Simulation summary

Crystal	Space group	System	Theory	Remark	Result
In4N3P	Pm, No. 6	carbon on the nitrogen site (CN) (site 2 of 3), 1-in-12 replacement	MACE-MPA-0+D3(BJ) (machine-learned potential)	-	substitution energy 1.73 eV
TaPd9Ga2	P4/mmm	neutral Pd-on-Ga antisite, 48-atom cell, from the pure elements	PBEsol	-	defect formation energy 2.26 eV
HfZrTaS6	-	As substituting for S (next to 1 Hf and 2 Zr) in a sheet, 1 in 18	r2SCAN	-	lattice constant a 3.570 Å; lattice constant b 18.66 Å; height between the outermost atoms 3.189 Å; mean distance from the doped site to its 3 nearest neighbours 2.620 Å; change in area per atom 0.936 %
AlGa4Mn	I4/mcm, No. 140	neutral interstitial oxygen atom (O(i)), 24-atom supercell	LDA	doubtful	net spin moment of the cell 2.866 μB
Cu4SiSnTe6	Cm, No. 8	-	N12	doubtful: it includes the strain energy of another functional's geometry	energy of mixing from Cu2SnTe3 and Cu2SiTe3 in the Imm2 structure 2.841 meV/atom
Zn3Se2Te	Cc	(010) surface, 12.3 Å film	r2SCAN+D4	-	ionization potential 5.73 eV
Ir3Rh5(110) slab	P4/mmm, No. 123	7.6 Å slab	optB88-vdW	-	work function 5.63 eV
Al4AsBiP2	I-4, No. 82	-	PET-MAD-S 1.6 (machine-learned potential)	-	volume 23.6 Å³ per atom